Formula & Space group & Case & Method & Remark & Result \\
\hline
alpha-quartz silicon dioxide & - & +2% (0001) biaxial strain & PBEsol & doubtful & out-of-plane strain normal to (0001) -0.255 % \\
rhombohedral CdSnF$_{4}$ & R$\bar{3}$m & - & LDA & doubtful & lowest zone-center optical phonon frequency (negative if imaginary) 71.96 1/cm \\
trigonal NbWSSe$_{3}$ & P3m1 & - & GFN1-xTB (tight binding) & - & density of electronic states g(E) within roughly 0.2 eV on either side of the Fermi level 0.783 states/eV per atom; arithmetic mean of the Voigt and Reuss shear moduli 13.83 GPa; Hill-averaged Young's modulus 38.15 GPa; c$_{11}$ 112.8 GPa; c$_{12}$ 40.36 GPa; c$_{13}$ 18.43 GPa \\
monoclinic HfZrO$_{4}$ (HZO) & P2$_{1}$ & +0.8% (100) biaxial strain & PBE & - & electron effective mass m* 1.44 m_0 \\